Task: estimate the HSE06 result for orthorhombic Ag1 B1 O4 Zn2 [Pmn21].
Answer: enthalpy of formation -1.55 eV atom⁻¹

Task: estimate the r2SCAN+rVV10 result for orthorhombic As7 Au1 In32 P24 [Cmm2].
Answer: enthalpy of formation -0.32 eV atom⁻¹

Task: estimate the r²SCAN result for orthorhombic Ba3 O7 Sr4 [Immm].
Answer: enthalpy of formation -2.85 eV atom⁻¹

Task: estimate the r²SCAN result for quadruple perovskite CaPd3V4O12.
Answer: enthalpy of formation -2.05 eV atom⁻¹

Task: estimate the r²SCAN result for hexagonal Ni2 Sb1 Te1 [P-6m2].
Answer: enthalpy of formation -0.20 eV atom⁻¹

Q: What does r²SCAN give for orthorhombic Co1 Ru2 Sc3 [Cmmm]?
A: The enthalpy of formation is -0.48 eV atom⁻¹.

Task: estimate the r²SCAN result for orthorhombic Ag1 Si3 Tb2 [Fmmm].
Answer: enthalpy of formation -0.69 eV atom⁻¹

Task: estimate the r²SCAN result for MgIn2SnAs4 [I-42m].
Answer: enthalpy of formation -0.40 eV atom⁻¹

Q: What does r2SCAN+rVV10 give for tetragonal Bi1 In2 Sb1 [P-4m2]?
A: The enthalpy of formation is -0.12 eV atom⁻¹.

Q: What does r²SCAN give for orthorhombic Al1 Te1 Y2 [Cmcm]?
A: The enthalpy of formation is -1.06 eV atom⁻¹.

Q: What does rev-vdW-DF2 give for tetragonal Hf1 Se1 Ta1 [P4/nmm]?
A: The enthalpy of formation is -0.76 eV atom⁻¹.

Q: What does r2SCAN+U+rVV10 give for monoclinic Cu2 O5 V1 [P21/c]?
A: The enthalpy of formation is -1.32 eV atom⁻¹.

Q: What does r²SCAN give for ZrNb5C6 [C2/m] (no spin)?
A: The enthalpy of formation is -0.70 eV atom⁻¹.

Task: estimate the r2SCAN+rVV10 result for trigonal S1 Sb2 Sn2 Te4 [P-3m1].
Answer: enthalpy of formation -0.22 eV atom⁻¹

Task: estimate the r²SCAN result for cubic Ag1 Mg3 O4 [Pm-3m].
Answer: enthalpy of formation -2.18 eV atom⁻¹

Q: What does r2SCAN+rVV10 give for rhombohedral Cu1 Te3 Y4 [R-3m]?
A: The enthalpy of formation is -1.19 eV atom⁻¹.

Q: What does r²SCAN give for tetragonal Tb1 Te4 Tl1 [P4/nbm]?
A: The enthalpy of formation is -0.83 eV atom⁻¹.

Q: What does r2SCAN+rVV10 give for rhombohedral aluminium monosulfide [R-3m]?
A: The enthalpy of formation is -0.99 eV atom⁻¹.

Task: estimate the r2SCAN+U result for Co3O4 [Fd-3m].
Answer: enthalpy of formation -1.31 eV atom⁻¹
As measured, Co3O4 (Fd-3m) has a formation enthalpy of -891 kJ/mol (298 K).

Task: estimate the r²SCAN result for α-cristobalite gallium orthophosphate.
Answer: enthalpy of formation -2.31 eV atom⁻¹
When GaPO4 (trigonal, P3121) is measured, the formation enthalpy is -1413 kJ/mol.

Q: What does r²SCAN give for Hf2V2C3 [C2/m]?
A: The enthalpy of formation is -0.84 eV atom⁻¹.

Q: What does r2SCAN+rVV10 give for trigonal Cu2 Ge2 Li5 [P-3m1]?
A: The enthalpy of formation is -0.31 eV atom⁻¹.

Task: estimate the r2SCAN0 result for CuMg31O32 [P4/mmm].
Answer: enthalpy of formation -2.94 eV atom⁻¹

Q: What does r2SCAN+U give for triclinic O20 V5 W3 [P1]?
A: The enthalpy of formation is -2.29 eV atom⁻¹.

Task: estimate the r²SCAN result for LiNbO3-type zinc metagermanate [R3c].
Answer: enthalpy of formation -1.69 eV atom⁻¹

Task: estimate the r²SCAN result for cubic Co1 Ir1 V6 [Pm-3].
Answer: enthalpy of formation -0.35 eV atom⁻¹

Task: estimate the r²SCAN result for orthorhombic In1 Ni1 Sn5 Y2 [Amm2].
Answer: enthalpy of formation -0.46 eV atom⁻¹

Q: What does r²SCAN give for beta-silver gallate?
A: The enthalpy of formation is -1.33 eV atom⁻¹.

Q: What does r²SCAN give for tetragonal Cd2 S1 Se1 [P-4m2]?
A: The enthalpy of formation is -0.78 eV atom⁻¹.

Q: What does r²SCAN give for orthorhombic H1 Te3 Th2 [Ibam]?
A: The enthalpy of formation is -1.11 eV atom⁻¹.

Q: What does r2SCAN+rVV10 give for tetragonal Bi2 Ca1 Rh1 [P4/nmm]?
A: The enthalpy of formation is -0.56 eV atom⁻¹.

Q: What does r2SCAN+U+rVV10 give for 2H-copper(I) aluminate?
A: The enthalpy of formation is -2.35 eV atom⁻¹.